low-density amorphous InGaZnO₄ (4.75 g/cm³), O atom (bonded to 1 In, 1 Ga and 1 Zn at 1.81 to 2.15 Å), melt-quench model no. 7, without defects; LAK on r2SCAN geometries (remark: such values missed their lab check; a learned potential made the glass); ¹⁷O C_Q: 4.62 MHz